Simulation summary

- double perovskite MgO6Sr2U: a photodiode's simulation (drift-diffusion, with HSE06's gap and AMSET on r²SCAN's bands) quantum efficiency at a wavelength of 193 nm 100 %
- α-quartz-type GaAsO4 (P3121), wavelength: 193, thickness: 1000, diameter: 30, bias: 2, gap: G0W0, bands: semilocal: a photodiode's simulation (drift-diffusion, with G0W0's gap and AMSET on r²SCAN's bands) quantum efficiency at a wavelength of 193 nm 0.00 %, bandwidth × quantum efficiency 0.00 GHz
- GeHf3O8 (#121): a photodiode's simulation (drift-diffusion, with HSE06's gap and AMSET on r²SCAN's bands) quantum efficiency at a wavelength of 193 nm 0.00 %